[LDA (VWN)] hexagonal YPt₂Al₃ (space group P6/mmm): calculated band gap = 0.0 eV
[DD-r²SCANH] cubic Hf₄Au₄InGa₃ (space group P-43m), P = 3 GPa: calculated band gap = 0.9 eV
[DFT (LDA)] Mg2SeTe (space group R-3m): calculated band gap = 0.4 eV
[r²SCAN+rVV10] trigonal Ta₂CN (space group P3m1): calculated band gap = 0.0 eV
[HSEsol] hexagonal Y₃PdAl₃Si₂ (space group P-62m): calculated band gap = 0.0 eV
[TM] Ru (space group Cmcm): calculated band gap = 0.0 eV [lab value: Ru (phase not stated): band gap 0 eV (a metal, no gap)]
[HISS] ScAgZn2 (space group F-43m): calculated band gap = 0.0 eV
[HISS+SOC] HfCu4Al (space group F-43m): calculated band gap = 0.0 eV
[DFT-HSE06] K2HgGeSe4 (space group I-42m): calculated band gap = 2.5 eV
[DFT-HSE06] trigonal BaIrRhO₆ (space group P312), +1% strain applied along the [0001] axis (remark: doubtful): calculated band gap = 0.5 eV
[HISS] TiPtS2Se2 (space group P-3m1) (remark: doubtful): calculated band gap = 0.5 eV
[DFT-HSE06] monoclinic CsK₂Na₂H₅ (space group C2/m): calculated band gap = 3.6 eV